Calculated properties

DFT-PBEsol gives K2ZrS3 in Cmc21 a change of the gap with temperature near 300 K at a fixed lattice of -0.712 meV/K, an electronic permittivity in PBEsol of 4.5, a static permittivity in PBEsol of 10.1 and a mean energy of the polar phonons in PBEsol of 29 meV.

DFT-r2SCAN gives Al₂Pd in #225 a formation energy of -0.6 eV per atom.

DFT-PBEsol gives SnPbHf₆ in #200 a volume of 21 Å³ per atom.

DFT-HSE06 predicts that Pb₂Cs₃F₇ in #15 has a theoretical band gap of 4.7 eV.

rev-vdW-DF2 predicts that ZnNH in #129 has an energy above competing phases of 66 meV/atom.

r2SCAN+rVV10 predicts that IrPd₅Te₄ in #5 has a density of 9.80 g/cm³, an energy above competing phases of 52 meV/atom, a cohesive energy of 4.29 eV/atom and a states at Fermi level of 0.36 per eV per atom.

DFT-r2SCAN predicts that NiLaP in #187 has a formation energy of -1.3 eV per atom.

DFT-r2SCAN predicts that ZnYPS in #156 (temperature: 300) has a lattice thermal conductivity in its best direction at 300 K by the Boltzmann equation in r2SCAN of 8.62 W/(m K), a mean lattice thermal conductivity with one isotope of each element at 300 K by the Boltzmann equation in r2SCAN of 8.36 W/(m K), a share of the heat-carrying phonons' scattering that is by four-phonon collisions at 300 K by the Boltzmann equation in r2SCAN of 6 % and a free path beyond which half of the heat is carried at 300 K by the Boltzmann equation in r2SCAN of 78.2 nm.

DFT-r2SCAN predicts that HfNiS₂ in #11 has a net magnetic moment of 0.0 μB per atom.

DFT-r2SCAN gives TaO(PO4) in Pna21 a density of 4.77 g/cm³, an energy above competing phases of -174 meV/atom and a cohesive energy of 6.46 eV/atom.

r2SCAN+rVV10 gives Cs₂SbBr₆ in #225 a width of the clear window above the lowest plasmon of 1.26 eV, a width of the hyperbolic range of photon energy of 0.00 eV, a chroma C* of 7, a lightness L* of 40, a redness a* of 3 and a yellowness b* of -7.

r2SCAN+rVV10 predicts that Y₂LiNaF₈ in #63 has a theoretical band gap of 8.1 eV.